Boltzmann equation in r2SCAN+U, with Mn's mass set to 24.3 gives MnVSiO<sub>4</sub> (space group Imma, no. 74) (temperature: 300, mass of: Mn, mass: 24.3) a mean width of the phonons, as a share of their frequency, at 300 K by the Boltzmann equation in r2SCAN+U, with one element's mass changed of 1.00 %, a share of the lattice thermal conductivity that is tunnelling between modes at 300 K by the Boltzmann equation in r2SCAN+U, with one element's mass changed of 3.00 %, a share of the heat-carrying phonons' scattering that is by four-phonon collisions at 300 K by the Boltzmann equation in r2SCAN+U, with one element's mass changed of 5.0 % and a free path beyond which half of the heat is carried at 300 K by the Boltzmann equation in r2SCAN+U, with one element's mass changed of 42.5 nm.
r²SCAN gives SrNd<sub>3</sub>Te<sub>4</sub> (space group Pm-3m, no. 221) a width of the clear window above the lowest plasmon of 0.00 eV, a width of the hyperbolic range of photon energy of 0.00 eV, a chroma C* of 33, a lightness L* of 34, a redness a* of 24 and a yellowness b* of -23.
r2SCAN+rVV10 gives MgGe<sub>2</sub>B<sub>12</sub> (space group Imma, no. 74) a bulk modulus of 170 GPa.
r2SCAN+rVV10 predicts that CrKr<sub>2</sub>F<sub>10</sub> (space group R-3m, no. 166) has a formation energy of -1.22 eV/atom.
r²SCAN predicts that Mg4BeSi10O25 (space group Cmme) has a net magnetic moment of 0.00 μB/atom.
HSE06 gives CaPbSnTe<sub>3</sub> (space group Imm2, no. 44) a theoretical least direct gap of 1.36 eV.
r2SCAN+U predicts that FeF<sub>4</sub> (space group C2/c, no. 15) has a bulk modulus of 23 GPa.
r²SCAN predicts that Cs<sub>2</sub>PbSi (space group P-42c, no. 112) has a net magnetic moment of 0.00 μB/atom.
optB86b-vdW gives In<sub>2</sub>GaTe<sub>4</sub> (space group R-3m, no. 166) a volume of 29.5 Å³/atom.
r2SCAN+rVV10 gives In<sub>2</sub>GaAlSiTe<sub>4</sub> (space group P1, no. 1) a lattice thermal conductivity in its best direction at 300 K by the Boltzmann equation in r2SCAN of 4.32 W/(m K).
r²SCAN predicts that a (1 0 1) slab of IrFeSb₅Te (space group C2/m) (ISPIN = 1) (remark: may be polar) has a surface energy of 0.99 J/m2.
r²SCAN gives a (321)-oriented Ta<sub>6</sub>PtAl surface (space group Pm-3, no. 200) a work function of 3.96 eV.
r²SCAN gives the (100) surface of antiperovskite La3InO (space group Pm-3m) a surface energy of 0.90 J/m2.
r2SCAN+rVV10 predicts that a (11-20)-oriented WS<sub>2</sub> surface (space group R3m, no. 160) has a surface energy of 2.26 J/m2.
the Boltzmann equation for a metal (on r2SCAN's electron-phonon coupling, with PBEsol's spin-orbit correction) gives HfTiB4 (space group P6/mmm) (spin-orbit: if heavy) a phonon-limited resistivity at 300 K in r2SCAN, with any correction for spin-orbit coupling of 6.28 μΩ cm, a phonon-limited resistivity at 300 K along the best direction in r2SCAN, with any correction for spin-orbit coupling of 5.65 μΩ cm, a ratio of the highest to the lowest resistivity by direction in r2SCAN, with any correction for spin-orbit coupling of 1.44, a mean free path of electrons at 300 K in r2SCAN, with any correction for spin-orbit coupling of 39.1 nm, a Drude lifetime of the electrons at 300 K of 47.2 fs and a resistivity at 300 K of a square wire 8 nm wide in r2SCAN, with any correction for spin-orbit coupling of 26.9 μΩ cm.
HSE06 predicts that Li<sub>3</sub>TaSb<sub>8</sub>O<sub>16</sub> (space group C222, no. 21) has a theoretical band gap of 3.08 eV.
r²SCAN predicts that LiRhO<sub>2</sub> (space group I4<sub>1</sub>/amd, no. 141) has a net magnetic moment of 0.00 μB/atom.
r²SCAN predicts that a (010)-oriented Rb<sub>4</sub>La<sub>2</sub>BiSbF<sub>16</sub> surface (space group P1, no. 1) has a surface energy of 0.35 J/m2.
r²SCAN gives Sc<sub>4</sub>Ga<sub>4</sub>Ti<sub>8</sub>TaNb<sub>3</sub>Sb<sub>4</sub>O<sub>48</sub> (space group Cm, no. 8) a net magnetic moment of 0.00 μB/atom.
Boltzmann equation in r2SCAN+rVV10 predicts that KAl2GeAs (space group P2/m) has a share of the lattice thermal conductivity that is tunnelling between modes at 300 K by the Boltzmann equation in r2SCAN of 2.51 %, a ratio of the lattice thermal conductivity in r2SCAN with dispersion forces at 300 K in the best direction to that in the worst of 2.9, a lattice thermal conductivity in r2SCAN with dispersion forces at 300 K in the worst direction of 2.82 W/(m K), a mean width of the phonons, as a share of their frequency, in r2SCAN with dispersion forces at 300 K of 1.1 % and a mean lattice thermal conductivity at 300 K by the Boltzmann equation in r2SCAN of 6.11 W/(m K).
G₀W₀@r2SCAN, with spin-orbit coupling where it matters, averaged at 300 K, over all directions gives Pb3BiAuS5 (space group Cm) (start: r²SCAN, carriers: electrons) a mean electron mass by G0W0 of 0.37 mₑ.
r²SCAN predicts that Ti2MoC3 (space group Immm) has a formation energy of -0.70 eV/atom.
r²SCAN predicts that a (11-3)-oriented Fe<sub>2</sub>CoNi surface (space group P2/m, no. 10) has a work function of 4.85 eV.
HSE06 gives TiPo<sub>2</sub>O<sub>6</sub> (space group Pbcn, no. 60) a theoretical least direct gap of 3.63 eV, a theoretical band gap with spin-orbit coupling of 2.75 eV, a density of 7.96 g/cm³ and an energy above competing phases of 18 meV/atom.
r²SCAN predicts that a (11-22)-oriented Y<sub>3</sub>Mg<sub>3</sub>N<sub>5</sub> surface (space group P6<sub>3</sub>/mmc, no. 194) has an ionization energy of 3.35 eV.
HSE06 gives Ba<sub>3</sub>LaBi<sub>3</sub> (space group R3c, no. 161) a net magnetic moment of 0.00 μB/atom.
r²SCAN gives CsSc<sub>2</sub>Te<sub>4</sub> (space group P2/m, no. 10) a density of 4.45 g/cm³, an energy above competing phases of 56 meV/atom, a cohesive energy of 3.87 eV/atom and a states at Fermi level of 0.27 per eV per atom.
r²SCAN gives Sb2O5 (space group C2/c) a theoretical band gap of 1.30 eV. In the lab, Sb2O5 (phase not stated) shows a band gap of 3.0 eV (anodic passive film on the metal).
G0W0 with the Bethe-Salpeter equation (from r2SCAN) gives SbAsO<sub>4</sub> (space group P2<sub>1</sub>/m, no. 11) (remark: estimated for the indirect exciton, with the direct one at 5.19 eV) a theoretical optical gap by G0W0 and the Bethe-Salpeter equation of 4.97 eV.
r²SCAN gives V<sub>5</sub>S<sub>8</sub> (space group C2/m, no. 12) a bulk modulus of 53 GPa.
r²SCAN predicts that Cs<sub>3</sub>Pt (space group Pnma, no. 62) (remark: the magnetic order is undecided) has a largest atomic moment of 0.03 μB, a magnetisation of 0.03 T and a size of the spin polarisation at Fermi level of 41 %.
HSE06 gives MgCrIrS<sub>4</sub> (space group Imma, no. 74) a theoretical least direct gap of 2.17 eV and a theoretical band gap with spin-orbit coupling of 1.93 eV.